(43$\bar{7}$3) twin boundary in ruthenium with the hexagonal close-packed structure by r2SCAN (remark: not checked against measurements) => bulk W$_{sep}$ on the GB planes 7.13 J m⁻²
the (22-43)[1-100] symmetric tilt grain boundary in hcp Ti by r2SCAN (remark: not checked against measurements) => bulk W$_{sep}$ on the GB planes 4.26 J m⁻²
(32$\bar{5}$1) boundary between twin-related grains of WC in the WC crystal structure by r2SCAN (remark: not checked against measurements) => bulk W$_{sep}$ on the GB planes 8.55 J m⁻²
Σ51 (772)[1-10] symmetric tilt grain boundary in bcc Nb by r2SCAN (remark: not checked against measurements) => bulk W$_{sep}$ on the GB planes 4.80 J m⁻²
the (43-71) twin boundary in WC-type TaN by r2SCAN (remark: not checked against measurements) => bulk W$_{sep}$ on the GB planes 6.76 J m⁻²
the Σ9 (111)/(-1-15)[1-10] asymmetric tilt grain boundary in fcc Ag by r2SCAN (remark: not checked against measurements) => bulk W$_{sep}$ on the GB planes 2.02 J m⁻²
Σ5 (210)[001] symmetric tilt grain boundary in rutile TiO2 by r2SCAN (remark: not checked against measurements) => bulk W$_{sep}$ on the GB planes 1.98 J m⁻²
the (-221) twin boundary in monoclinic HfO2 by r2SCAN (remark: not checked against measurements) => bulk W$_{sep}$ on the GB planes 4.07 J m⁻²